First-principles data

[r²SCAN] O at the Σ11 (113)[1-10] symmetric tilt grain boundary in fcc Al, one solute atom per 0.93 nm² (remark: not checked against measurements): free-surface segregation energy from an interstitial site in bulk Al (negative if bound) (solute left where the cleavage finds it) = -0.55 eV